When Pt_Si in zinc-blende Ge0.5Si0.5 (ordered model, neutral) is calculated with DFT (r2SCAN) (remark: rough, as its electronic state depends on the k-points; rough, as an atom is too loosely held to be harmonic), the on-site force constant of Pt (softest direction) is 11.9 eV/Å², the on-site force constant of Pt (intermediate direction) is 11.9 eV/Å² and the on-site force constant of Pt (stiffest direction) is 17.1 eV/Å².